- rhombohedral Ag1 Cl2 Li1 (R3̄m), under uniaxial strain of +0.5% in the [0001] direction: PBEsol cell volume per atom 18.5 Å3/atom
- PdNiSn2 (P21/m): PBEsol electronic density of states near the Fermi level (within about 0.2 eV) 0.312 states/eV per atom
- CdZnTiSe4 (I-4), +1.5% biaxial strain in the (001) plane: PBEsol harmonic average of the effective mass of holes over crystal directions 0.868 m_e, E(ε) − E(0) 1.604 meV per atom, mean in-plane stress (negative in compression) 0.751 GPa
- tetragonal Ga1 Ge1 La1 (I4̄m2): PBEsol electronic density of states near the Fermi level (within about 0.2 eV) 0.378 states/eV per atom
- tetragonal Br1 Cl1 H2 Sr2 (P4mm), P = 4 GPa: PBEsol relative volume change -8.030 %
- rhombohedral Mo1 N3 Ta1 W1 (R3): PBEsol electronic density of states near the Fermi level (within about 0.2 eV) 0.478 states/eV per atom, directionally averaged bare plasma frequency 6.252 eV, unscreened plasma energy in the basal plane 6.018 eV, c-axis Drude plasma frequency 6.694 eV, direction-averaged ρλ 7.273 10⁻¹⁶ Ω m², resistivity–mean free path product in the basal plane 7.701 10⁻¹⁶ Ω m²
- rhombohedral Ca1 Cu4 Lu2 Zr1 (R3̄m), under uniaxial strain of +1.5% in the [0001] direction: PBE average Poisson strain -0.358 %
- AgIn (P3m1), +2.4% biaxial strain in the (0001) plane, other dimensions held: PBEsol E(ε) − E(0) 9.215 meV per atom, mean in-plane stress (negative in compression) 2.847 GPa
- tetragonal K1 O6 Sc1 Ti2 (P4/mmm): LDA cell volume per atom 10.8 Å3/atom
- rhombohedral Ge2 Si3 Sn5 (R3m), under uniaxial strain of -1.5% in the [0001] direction: PBE (remark: doubtful) electronic density of states near the Fermi level (within about 0.2 eV) 0.096 states/eV per atom
- W2SSe2Te (Cm): r2SCAN+D3(BJ) electron band mass 0.51 m_e
- Mn3Ni3AsP2 (P-62m): PBE (remark: not the ground state) a-axis lattice constant 5.959 Å, unit-cell edge length c 3.530 Å, volumetric mass density 7.308 g/cm^3, average nearest-neighbour interatomic distance 2.301 Å
- tetragonal Nb3 P1 (I4̄2m), P = 5 GPa: PBEsol relative volume change -2.279 %
- molybdenum disulphide, 2D sheet, +4% in-plane biaxial strain: PBE ionization potential (IP) 5.68 eV
- trigonal Mo1 N2 W1 (P3m1): PBEsol cell volume per atom 9.9 Å3/atom
- cubic Ge1 Hf1 O3 (Pm3̄m): PBE volumetric mass density 7.139 g/cm^3, average nearest-neighbour interatomic distance 2.227 Å, a-axis lattice constant 4.113 Å, Hf-site bond length averaged over the 6 nearest neighbours 2.056 Å
- orthorhombic Ag1 Mn3 Zn2 (Cmmm): r2SCAN electronic density of states near the Fermi level (within about 0.2 eV) 0.421 states/eV per atom, spin polarization near EF -30.06 %, largest single-site spin moment (m_max) 3.981 μ_B
- HfZrO4, sheet, +2% uniaxial strain in its plane, at right angles to a shortest lattice vector: PBEsol a-axis lattice constant 3.214 Å, lattice constant b 5.705 Å, average nearest-neighbour interatomic distance 2.097 Å, separation of the outermost nuclei along the surface normal 1.898 Å, minimum first-shell distance around O 2.090 Å, distance from O to its farthest first-shell neighbor 2.134 Å
- rhombohedral In1 O3 Sc1 (R3c): PET-OMAD-S (machine-learned potential) cell volume per atom 12.2 Å3/atom
- hexagonal Ge3 Hf3 N8 (P6̄): r2SCAN electron band mass 0.33 m_e
- trigonal Mg1 O2 Zn1 (P3m1): PBE calculated band gap Eg 1.55 eV; vs experiment: Mg0.5Zn0.5O (alloy): band gap 4.5 eV (film)
- trigonal C1 Ge5 Pb2 Si4 (P3m1), P = 6 GPa: rVV10 electronic density of states near the Fermi level (within about 0.4 eV) 0.384 states/eV per atom
- GeSb2S4, sheet, on the lattice of GeSb2Se4: rev-vdW-DF2 (remark: doubtful) electronic density of states near the Fermi level (within about 0.2 eV) 0.144 states/eV per atom
- WSSe (Cm), +1.6% biaxial strain in the (100) plane: GFN1-xTB (tight binding) cell volume per atom 18.4 Å3/atom